DFT results

Compound  Case  Functional  Remark  Binding energy offset of the ruthenium 3d5/2 photoemission peak from the substrate's own peak [eV]
clean RuAl(110)  surface Ru atom (bonded to 6 Al and 4 Ru, and to 2 C and Co of the adsorbate; 0.2 Å above the adsorbate-free surface's top heavy atom) beside intact adsorbed dicobalt hexacarbonyl tert-butylacetylene, adsorbate coverage of 1.00 per nm²  RPBE ΔSCF on r2SCAN+rVV10 geometries  its lab check passed, but had no case like this; at best metastable, as a reacted form is lower  0.63